First-principles data

Crystal; Case; Functional; Remark; Segregation energy from its most stable form, off the lattice sites beside an empty Cu site, in bulk CuAl2 (negative if bound) (most stable site) [eV]
S_Cu substitutional defect at the coincidence interface of θ-CuAl2(001) terminated by Al and two graphene layers; a single solute atom per 1.08 nm², 3:20 in-plane cell ratio, misoriented by 15°, graphene strained 3.5%/-0.4%; r2SCAN+rVV10; "not checked against measurements; an idealized interface, with no sites tried inside the graphene; the solute relaxes over 1 Å off that site"; -1.82